Simulation summary

Q: What does PBE give for KHg4 (I4/mmm)?
A: The magnetization M is 0.0 μB/atom.

Task: estimate the r2SCAN+rVV10 result for Ca4PBr5 (C2/m).
Answer: magnetization M 0.0 μB/atom

Q: What does r2SCAN+rVV10 give for KScS2 (R-3m)?
A: The magnetization M is 0.0 μB/atom.

Task: estimate the r2SCAN result for scheelite lithium lutetium fluoride.
Answer: magnetization M 0.0 μB/atom

Q: What does r2SCAN+rVV10 give for NaTlTeO3 (Iba2)?
A: The magnetization M is 0.0 μB/atom.

Task: estimate the r2SCAN result for TaNbSn (P3112).
Answer: magnetization M 0.0 μB/atom

Q: What does r2SCAN+D4 give for selenium dioxide (Ama2)?
A: The magnetization M is 0.0 μB/atom.

Q: What does r2SCAN+rVV10 give for cinnabar-type mercury selenide?
A: The magnetization M is 0.0 μB/atom.

Q: What does r2SCAN give for Li2MgIn (F-43m)?
A: The magnetization M is 0.0 μB/atom.

Task: estimate the r2SCAN result for CeThO4 (I41/amd).
Answer: magnetization M 0.0 μB/atom

Q: What does r2SCAN+rVV10 give for Li4SrP2 (R-3m)?
A: The magnetization M is 0.0 μB/atom.

Q: What does r2SCAN give for MgMo2CH4 (P-3m1)?
A: The magnetization M is 0.0 μB/atom.

Task: estimate the vdW-DF-cx result for BaHSCl (C2/m).
Answer: magnetization M 0.0 μB/atom

Q: What does r2SCAN give for LaCu2Sb2 (P4/nmm)?
A: The magnetization M is 0.0 μB/atom.

Q: What does r2SCAN give for LiAu2Ga (Fm-3m)?
A: The magnetization M is 0.0 μB/atom.

Task: estimate the PBE result for E-phase TiNiSi.
Answer: magnetization M 0.0 μB/atom

Q: What does r2SCAN+rVV10 give for KSrAs (Pnma)?
A: The magnetization M is 0.0 μB/atom.

Task: estimate the r2SCAN result for sodium orthotantalate (C2/m).
Answer: magnetization M 0.0 μB/atom

Task: estimate the r2SCAN result for Na2Cu2ZnTe3 (P63mc).
Answer: magnetization M 0.0 μB/atom

Task: estimate the r2SCAN+rVV10 result for K2Hg2I (P63/mmc).
Answer: magnetization M 0.0 μB/atom

Q: What does r2SCAN give for ZrAlGe (I4/mmm)?
A: The magnetization M is 0.0 μB/atom.

Task: estimate the r2SCAN result for calcium sulfate (I41/a).
Answer: magnetization M 0.0 μB/atom

Q: What does r2SCAN+rVV10 give for Rb2Cd3SnAs4 (Cm)?
A: The magnetization M is 0.0 μB/atom.

Task: estimate the PBEsol result for BiAsO3 (Pna21).
Answer: magnetization M 0.0 μB/atom

Q: What does PBEsol give for Ti3N2 (Immm)?
A: The magnetization M is 0.0 μB/atom.

Task: estimate the r2SCAN result for cesium lithium tungstate (I-4).
Answer: magnetization M 0.0 μB/atom

Task: estimate the r2SCAN+rVV10 result for Na3As7 (R3m).
Answer: magnetization M 0.0 μB/atom

Task: estimate the r2SCAN result for ZnAlCl4 (P-3).
Answer: magnetization M 0.0 μB/atom

Q: What does PBEsol give for SiAsH (P3m1)?
A: The magnetization M is 0.0 μB/atom.

Q: What does vdW-DF3-opt2 give for KNH2 (P21/m)?
A: The magnetization M is 0.0 μB/atom.

Task: estimate the r2SCAN result for lithium zinc silicate (Pmn21).
Answer: magnetization M 0.0 μB/atom

Task: estimate the r2SCAN+rVV10 result for IBrCl (P21/c).
Answer: magnetization M 0.0 μB/atom